{"formula": "all-amorphous Al2O3-on-InGaZn4O7 stack", "case": "model's only O atom bonded to one Al, one Ga, one In and one Zn in the amorphous InGaZn4O7 in a stack", "xc": "PBEsol on HSE06 geometries", "remark": "atoms' shifts narrowly missed their lab check; one small model of the interface", "O 1s initial-state CLS with respect to the average line position in the a-InGaZn4O7 interior [eV]": 0.01}
{"formula": "In-Ga-Zn oxide (amorphous, 1:4:1 metal atomic ratio)", "case": "O atom (bonded to 3 Ga; 3.63 Å from the defect) at interstitial H (charge +1; as a hydroxyl; nearest metals Ga at 2.3 Å, Zn at 2.5 Å, Ga at 2.5 Å, Ga at 2.5 Å and Zn at 2.8 Å)", "xc": "DFT-r2SCAN", "remark": "not checked against measurements; a learned potential made the glass; without the cell's charged background, about 0.2 eV higher per unit of positive charge; with the core hole its sign may differ", "initial-state O 1s core-level shift (CLS) from the mean O binding energy in the defect-free film [eV]": 0.16, "O 1s BE shift (initial state only, same atom, defective minus pristine) [eV]": 0.20}
{"formula": "amorphous In-Ga-Zn oxide (In:Ga:Zn = 1:3:6)", "case": "O atom (neighbours Ga at 1.87 Å (which has 4 O), Zn at 1.96 Å (4 O), In at 2.17 Å (6 O), Zn at 2.24 Å (5 O)), defect-free, quenched sample 3", "xc": "DFT-r2SCAN", "remark": "not checked against measurements; a learned potential made the glass", "initial-state O 1s core-level shift (CLS) from the mean O binding energy in the defect-free film [eV]": 0.09}
{"formula": "non-crystalline InGaZnO4", "case": "O atom (bonded to 2 In and 1 Ga; 3.98 Å from the defect) at an O vacancy holding two H (charge +2; as one H on metal and a hydroxyl; the missing O was bonded to 2 Ga and 1 Zn; nearest metals Ga at 2.0 Å, Zn at 2.1 Å, Ga at 2.5 Å, Ga at 3.1 Å and In at 3.4 Å)", "xc": "DFT-r2SCAN", "remark": "not checked against measurements; a learned potential made the glass; without the cell's charged background, about 0.2 eV higher per unit of positive charge; with the core hole its sign may differ", "initial-state O 1s core-level shift (CLS) from the mean O binding energy in the defect-free film [eV]": -0.06, "O 1s BE shift (initial state only, same atom, defective minus pristine) [eV]": 0.42}
{"formula": "a-InGaO (In:Ga = 1:1)", "case": "O atom (bonded to 2 In and 2 Ga; 3.01 Å from the defect) at an O vacancy holding one H (charge -1; as H on metal; the missing O was bonded to 1 In and 2 Ga; nearest metals Ga at 1.9 Å, Ga at 2.0 Å, In at 2.2 Å, In at 3.1 Å and Ga at 3.2 Å)", "xc": "DFT-r2SCAN", "remark": "not checked against measurements; a learned potential made the glass; it may ionize in a larger cell; metals trap two of the electrons, and in HSE06 such forms are almost never as stable as charge +1; without the cell's charged background, about 0.2 eV higher per unit of positive charge; with the core hole its sign may differ", "initial-state O 1s core-level shift (CLS) from the mean O binding energy in the defect-free film [eV]": 0.07, "O 1s BE shift (initial state only, same atom, defective minus pristine) [eV]": -0.04}
{"formula": "a-InZnO (In:Zn = 1:1)", "case": "O atom (bonded to 2 In and 2 Zn; 3.74 Å from the defect) at an O vacancy (charge +2; the missing O was bonded to 3 In; nearest metals In at 1.9 Å, In at 2.1 Å, In at 2.6 Å, Zn at 2.9 Å and Zn at 3.3 Å)", "xc": "DFT-r2SCAN", "remark": "not checked against measurements; a learned potential made the glass; without the cell's charged background, about 0.2 eV higher per unit of positive charge; with the core hole its sign may differ", "initial-state O 1s core-level shift (CLS) from the mean O binding energy in the defect-free film [eV]": 0.27, "O 1s BE shift (initial state only, same atom, defective minus pristine) [eV]": -0.03}
{"formula": "In-Ga-Zn oxide (amorphous, 1:1:2 metal atomic ratio)", "case": "O atom (bonded to 1 In, 1 Ga and 1 Zn; 3.03 Å from the defect) at an O vacancy holding one H (charge -1; as H on metal; the missing O was bonded to 1 In and 2 Zn; nearest metals Zn at 1.9 Å, Zn at 2.3 Å, Zn at 2.9 Å, In at 2.9 Å and Zn at 3.3 Å)", "xc": "DFT-r2SCAN", "remark": "not checked against measurements; a learned potential made the glass; it may ionize in a larger cell; metals trap two of the electrons, and in HSE06 such forms are almost never as stable as charge +1; includes a lasting rearrangement of the glass; without the cell's charged background, about 0.2 eV higher per unit of positive charge; with the core hole its sign may differ", "initial-state O 1s core-level shift (CLS) from the mean O binding energy in the defect-free film [eV]": 0.25, "O 1s BE shift (initial state only, same atom, defective minus pristine) [eV]": -0.10}
{"formula": "In-Ga-Zn oxide (amorphous, 1:3:2 metal atomic ratio)", "case": "O atom (bonded to 1 In and 2 Ga; 3.91 Å from the defect) at interstitial H (charge +1; as a hydroxyl; nearest metals Zn at 2.2 Å, Zn at 2.4 Å, Ga at 2.4 Å, Zn at 2.5 Å and Zn at 2.5 Å)", "xc": "DFT-r2SCAN", "remark": "not checked against measurements; a learned potential made the glass; without the cell's charged background, about 0.2 eV higher per unit of positive charge; with the core hole its sign may differ", "initial-state O 1s core-level shift (CLS) from the mean O binding energy in the defect-free film [eV]": 0.11, "O 1s BE shift (initial state only, same atom, defective minus pristine) [eV]": 0.43}
{"formula": "amorphous In-Ga oxide (In:Ga = 1:2)", "case": "O atom (bonded to 1 In and 2 Ga; 3.62 Å from the defect) at interstitial H (charge +1; as a hydroxyl; nearest metals Ga at 2.5 Å, Ga at 2.5 Å, Ga at 2.7 Å, Ga at 3.3 Å and Ga at 3.5 Å)", "xc": "DFT-r2SCAN", "remark": "not checked against measurements; a learned potential made the glass; without the cell's charged background, about 0.2 eV higher per unit of positive charge; with the core hole its sign may differ", "initial-state O 1s core-level shift (CLS) from the mean O binding energy in the defect-free film [eV]": -0.10, "O 1s BE shift (initial state only, same atom, defective minus pristine) [eV]": 0.10}
{"formula": "In-Ga-Zn oxide (amorphous, 3:1:1 metal atomic ratio)", "case": "O atom (bonded to 1 In and 2 Ga; 3.90 Å from the defect) at an O vacancy (charge 0; the missing O was bonded to 2 In and 1 Zn; nearest metals In at 1.7 Å, Zn at 1.8 Å, In at 1.9 Å, In at 3.3 Å and Zn at 3.3 Å)", "xc": "DFT-r2SCAN", "remark": "not checked against measurements; a learned potential made the glass; it may ionize in a larger cell; includes a lasting rearrangement of the glass; with the core hole its sign may differ", "initial-state O 1s core-level shift (CLS) from the mean O binding energy in the defect-free film [eV]": -0.59, "O 1s BE shift (initial state only, same atom, defective minus pristine) [eV]": -0.33}
{"formula": "non-crystalline In2O3", "case": "O atom (neighbours In at 2.02 Å (which has 4 O), In at 2.06 Å (6 O), In at 2.10 Å (5 O); 2.45 Å from the defect) at an O vacancy holding one H (charge +1; as H on metal; the missing O was bonded to 4 In; nearest metals In at 2.0 Å, In at 2.5 Å, In at 2.6 Å, In at 3.0 Å and In at 3.7 Å)", "xc": "DFT-r2SCAN", "remark": "not checked against measurements; a learned potential made the glass; without the cell's charged background, about 0.2 eV higher per unit of positive charge; with the core hole its sign may differ", "initial-state O 1s core-level shift (CLS) from the mean O binding energy in the defect-free film [eV]": 0.28, "O 1s BE shift (initial state only, same atom, defective minus pristine) [eV]": 0.38}
{"formula": "amorphous Ga2O3", "case": "O atom (bonded to 3 Ga; 3.95 Å from the defect) (the higher in shift of 2 such) at an O vacancy holding one H (charge +1; as H on metal; the missing O was bonded to 4 Ga; nearest metals Ga at 1.8 Å, Ga at 2.1 Å, Ga at 2.2 Å, Ga at 2.3 Å and Ga at 3.4 Å)", "xc": "DFT-r2SCAN", "remark": "not checked against measurements; a learned potential made the glass; without the cell's charged background, about 0.2 eV higher per unit of positive charge; with the core hole its sign may differ", "initial-state O 1s core-level shift (CLS) from the mean O binding energy in the defect-free film [eV]": 0.60, "O 1s BE shift (initial state only, same atom, defective minus pristine) [eV]": 0.33}
{"formula": "In-Ga-Zn oxide (amorphous, 4:1:1 metal atomic ratio)", "case": "O atom (bonded to 2 In and 1 Zn; 3.13 Å from the defect) at an O vacancy holding one H (charge -1; as H on metal; the missing O was bonded to 3 In and 1 Zn; nearest metals Ga at 1.7 Å, In at 1.7 Å, In at 2.5 Å, In at 2.9 Å and Zn at 3.2 Å)", "xc": "DFT-r2SCAN", "remark": "not checked against measurements; a learned potential made the glass; metals trap two of the electrons, and in HSE06 such forms are almost never as stable as charge +1; without the cell's charged background, about 0.2 eV higher per unit of positive charge; with the core hole its sign may differ", "initial-state O 1s core-level shift (CLS) from the mean O binding energy in the defect-free film [eV]": 0.04, "O 1s BE shift (initial state only, same atom, defective minus pristine) [eV]": 0.16}
{"formula": "In-Ga-Zn oxide (amorphous, 2:2:1 metal atomic ratio)", "case": "O atom (bonded to 3 In; 3.95 Å from the defect) at interstitial H (charge -1; as H on metal; nearest metals In at 1.8 Å, In at 2.0 Å, Ga at 2.8 Å, In at 3.1 Å and Zn at 3.2 Å)", "xc": "DFT-r2SCAN", "remark": "not checked against measurements; a learned potential made the glass; usually not the lowest form at this charge; without the cell's charged background, about 0.2 eV higher per unit of positive charge; with the core hole its sign may differ", "initial-state O 1s core-level shift (CLS) from the mean O binding energy in the defect-free film [eV]": -0.42, "O 1s BE shift (initial state only, same atom, defective minus pristine) [eV]": -0.18}
{"formula": "In-Ga-Zn oxide (amorphous, 2:1:1 metal atomic ratio)", "case": "O atom (bonded to 3 In and 1 Ga; 2.97 Å from the defect) at interstitial H (charge -1; as H on metal; nearest metals Ga at 1.9 Å, In at 2.0 Å, Zn at 2.5 Å, In at 3.0 Å and In at 3.1 Å)", "xc": "DFT-r2SCAN", "remark": "not checked against measurements; a learned potential made the glass; usually not the lowest form at this charge; without the cell's charged background, about 0.2 eV higher per unit of positive charge; with the core hole its sign may differ", "initial-state O 1s core-level shift (CLS) from the mean O binding energy in the defect-free film [eV]": -0.23, "O 1s BE shift (initial state only, same atom, defective minus pristine) [eV]": -0.04}
{"formula": "amorphous Ga-Zn oxide (Ga:Zn = 1:5)", "case": "O atom (bonded to 1 Ga and 2 Zn; 3.26 Å from the defect) at an O vacancy (charge 0; the missing O was bonded to 4 Zn; nearest metals Zn at 1.4 Å, Zn at 1.9 Å, Zn at 1.9 Å, Ga at 3.3 Å and Zn at 3.5 Å)", "xc": "DFT-r2SCAN", "remark": "not checked against measurements; a learned potential made the glass; with the core hole its sign may differ", "initial-state O 1s core-level shift (CLS) from the mean O binding energy in the defect-free film [eV]": -0.25, "O 1s BE shift (initial state only, same atom, defective minus pristine) [eV]": -0.21}